formula  theory  remark  Ea from the adsorbed reactant [eV]
CH3CH(ads) → CH3C(ads) + H(ads) on the Ru(10-11) surface  optB88-vdW//rev-vdW-DF2  the same calculation in rev-vdW-DF2 missed its lab check  0.07